| Compound | Space group | System | Method | Energy of cleavage [J/m^2] |
|---|---|---|---|---|
| epsilon-gallium telluride | P-6m2 | atomically thin sheet, 2 monolayers | r2SCAN+D3(BJ) | 0.25 |